When the reaction Ge-Se + HCl → Ge-Cl + H-Se of one molecule with one Ge-Se bond in amorphous GeSe (at one 2.43 Å bond picked as typical, with the attacked Ge bonded to 2 Se and 1 Ge, and the leaving Se to 2 Ge at an angle of 104° to the bond, at the transition state) is calculated with r²SCAN+rVV10 (remark: a learned potential made the glass; the attacked bond doesn't fully break), the Bader effective charge of the Ge being attacked is 0.60 e, the Bader charge on the leaving Se atom is -0.56 e, the AIM charge on the chlorine atom from the reactant molecule is -0.59 e and the Bader effective charge of the H atom that undergoes transfer is 0.22 e.